We ran TASK on interstitial O near the interface of amorphous Al2O3 on monolayer MoS2 (5.5 Å into the amorphous Al2O3 from interface 1, bonded to 2 Al + 1 O at charge +1, bonded to 3 Al at charge -2) (remark: one site in one model; shallow levels aren't counted; its depth differs with its charge) and found that its thermodynamically stable charge state for a Fermi energy at the VBM of single-layer MoS2 is 0.00 e and its stable defect charge at E_C − E_F = 0 in 1L MoS2 is -2 e.
When an interstitial H atom close to the interface of amorphous SiO2 with single-layer MoS2 (monolayer MoS2, 0.4 Å from interface 1, O CN = 1 at q = +1, S CN = 1 at q = -1) is calculated with r²SCAN+rVV10 (remark: one site in one model; shallow levels aren't counted; its depth differs with its charge), the thermodynamically stable charge state for a Fermi energy at the VBM of single-layer MoS2 is 1 e and the stable defect charge at E_C − E_F = 0 in 1L MoS2 is -1 e.